Simulation summary

Crystal; Symmetry; System; Functional; Remark; Result
Na; Im-3m; (111) surface, 19.3 Å film; WC; doubtful; density of states within about 0.2 eV of the Fermi level 0.586 states/eV per atom
orthorhombic barium indate; Pmm2; neutral H(i), 36-atom cell, from the pure elements; HSE06 hybrid DFT; doubtful: it includes the strain energy of another functional's geometry; formation energy -0.43 eV